Computed values

| Formula | Space group | System | Method | Calculated smallest valence-to-conduction band gap at the same k-point [eV] |
|---|---|---|---|---|
| SrGe₂Te₃ | P3̄m1 | with the lattice vectors of SrSn₂Te₃ | rSCAN | 1.369 |
| LiLa2AuO2Te2 | P-4m2 | - | r2SCAN+D4 | 1.710 |